Calculated properties

With DFT (r2SCAN), we obtain for SrMgIrO6 [P312] a density of states at the Fermi level with spin-orbit coupling of 0.40 per eV per atom.
Calculations on CsAmTe₂ [R3̄m, No. 166] with r²SCAN+rVV10 yield a mean Bader charge on cesium atoms of 0.76 e, a mean Bader charge on americium atoms of 1.51 e and a mean Bader charge on tellurium atoms of -1.13 e.